First-principles data

According to PBEsol, a neutral Zr-site vacancy (V_Zr) in a sheet of ZrF4 (40-site supercell, μ_Zr at the Zr-rich limit) has a formation enthalpy of 21.69 eV.
According to r2SCAN, a neutral N-site vacancy (V_N) (next to 4 Hf and 2 Zr) in Hf2ZrNbN4 in P4/mmm, #123 (supercell size: 32 atoms, reference: pure elements) (remark: doubtful) has a formation enthalpy of 3.55 eV.
At the HSE06 level, a neutral Sb-site vacancy (V_Sb) in Ga3As2Sb in P-4m2, #115 (supercell size: 24 atoms, reference: pure elements) (remark: doubtful: it includes the strain energy of another functional's geometry) shows a formation enthalpy of 3.00 eV.
According to r2SCAN, a neutral Ba-site vacancy (V_Ba) in BaCa3Pd in Pm-3m, #221 (supercell size: 40 atoms, reference: pure elements) has a formation enthalpy of 0.98 eV.
According to r2SCAN+rVV10, a neutral S-site vacancy (V_S) (site 2 of 4) in Mg3Zn3S4Se2 in Cm, #8 (supercell size: 36 atoms, reference: pure elements) has a formation enthalpy of 4.58 eV.
According to MACE-MPA-0 (machine-learned potential), neutral Pt on the Ni site (Pt_Ni) in Pt2NiCu5 in Pbam, #55 (supercell size: 32 atoms, reference: pure elements) has a formation enthalpy of -0.14 eV.
According to MACE-MPA-0 (machine-learned potential), a neutral In-site vacancy (V_In) (site 3 of 3) in a sheet of In7GaSe8 (supercell size: 32 atoms, reference: pure elements) has a formation enthalpy of 1.93 eV.
At the HSE06 level, a neutral As-site vacancy (V_As) (6-fold site) in CaRh6As4 in P-6m2, #187 (supercell size: 33 atoms, reference: pure elements) (remark: doubtful: it includes the strain energy of another functional's geometry) shows a formation enthalpy of 2.89 eV.
According to TM, neutral Cu in an interstitial position (Cu_i) in MnSn4Te5 in I4, #79 (supercell size: 30 atoms, reference: pure elements) (remark: not the ground state; doubtful: it includes the strain energy of another functional's geometry) has a formation enthalpy of 1.16 eV.
At the HSE06+D3(BJ) level, a neutral H-site vacancy (V_H) in HSbS2 in P-1, #2 (supercell size: 32 atoms, reference: pure elements) (remark: doubtful: it includes the strain energy of another functional's geometry) shows a formation enthalpy of 1.24 eV.
At the HSE06 level, neutral C in an interstitial position (C_i) in Mo2CuAl9 in P312, #149 (supercell size: 36 atoms, reference: pure elements) (remark: doubtful: it includes the strain energy of another functional's geometry) shows a formation enthalpy of 0.96 eV.
According to PBEsol, a neutral Fe-site vacancy (V_Fe) (13-fold site) in Fe6Ge2P in P-62m, #189 (supercell size: 27 atoms, reference: pure elements) has a formation enthalpy of 0.47 eV.
At the MACE-MPA-0 (machine-learned potential) level, a neutral H interstitial in CaBi2O6 in P42/mnm (36-atom cell, from the pure elements) shows a formation enthalpy of -2.16 eV.
At the rev-vdW-DF2 level, neutral Ge on the Sc site (Ge_Sc) in La3Sc2Ge3 in P63/mcm, #193 (supercell size: 32 atoms, reference: pure elements) (remark: doubtful: it includes the strain energy of another functional's geometry) shows a formation enthalpy of 0.46 eV.
At the OFR2 level, a neutral Ag-site vacancy (V_Ag) (site 1 of 4) in Ag5Al3 in P-4m2, #115 (32-site supercell, μ_Ag at the Ag-rich limit) (remark: doubtful: it includes the strain energy of another functional's geometry) shows a formation enthalpy of 0.76 eV.
At the r2SCAN level, neutral Sn on the Ni site (Sn_Ni) (site 1 of 4) in Cr2Ni9Sn in P4/mmm, #123 (supercell size: 48 atoms, reference: pure elements) shows a formation enthalpy of 2.49 eV.